formula, space group, case, method, result
GeN₂OSi, Cm, +3% biaxial strain in the (001) plane, PET-OMat-S (machine-learned potential), V/N 13.7 Å³ per atom
AlCl₆Cs₂Cu, P4/mmm, -, PBE, calculated electronic band gap 0.00 eV
Li4Ag2ZnSn, R3m, on the lattice of Li4Ag2ZnGe, revTPSS, calculated electronic band gap 0.00 eV
K₂NbO₆Ta, Amm2, -, LDA, E_f -2.70 eV/atom